First-principles data

Calculations on diindium pentatelluride [C2/m, #12] (light: sun, lifetime: 1, gap: HSE06, bands: semilocal) with HSE06, with r2SCAN's spin-orbit correction yield a calculated cell absorber Eg of 1.09 eV.